Q: What does r2SCAN meta-GGA give for a neutral O vacancy in BaBiO(BO3) (space group Pnma) (site 4c at 0.42 0.25 0.58, O-rich)?
A: The formation energy before geometry optimization is 3.70 eV and the Δμ_tot is 0.0 μB.

Task: estimate the r2SCAN meta-GGA result for a neutral Si vacancy in ErPt2Si2 (space group P4/nmm) (site 2b at 0.75 0.25 0.5, Si-rich).
Answer: formation energy before geometry optimization 1.32 eV and change in the non-4f part of the net moment 0.0 μB

Task: estimate the r2SCAN meta-GGA result for a neutral carbon vacancy (Vac_C) in V₂CAs MAX phase (C-rich regime).
Answer: formation energy before geometry optimization 2.02 eV and Δμ_tot 0.0 μB

Task: estimate the r2SCAN meta-GGA result for a neutral phosphorus vacancy (V_P) in monoclinic ruthenium tetraphosphide (lattice site 4e, (x, y, z) = (0.22, 0.19, 0.75), at the P-rich chemical potential).
Answer: formation energy before geometry optimization 3.46 eV and Δμ_tot 1 μB

Task: estimate the r2SCAN meta-GGA result for a neutral magnesium vacancy (V_Mg) in cubic La₆Mg₂₃P (space group Fm-3m) (Wyckoff position 4a at (0, 0, 0), Mg-rich limit).
Answer: formation energy before geometry optimization 1.12 eV

Task: estimate the r2SCAN meta-GGA result for a neutral oxygen vacancy (V_O) in tetragonal SrCuO₂ (O-rich regime).
Answer: formation energy before geometry optimization 3.00 eV and Δμ_tot 0.0 μB

Q: What does r2SCAN meta-GGA give for a neutral boron vacancy (V_B) in monoclinic Y₄Fe₃B₆ (space group C2/m) (Wyckoff position 4h (0, 0.17, 0.5), in the B-rich limit)?
A: The formation energy before geometry optimization is 3.28 eV and the Δμ_tot is 0.0 μB.

Q: What does r2SCAN meta-GGA give for a neutral V vacancy in A15 V3Ge (space group Pm-3n) (V-rich)?
A: The formation energy before geometry optimization is 2.25 eV.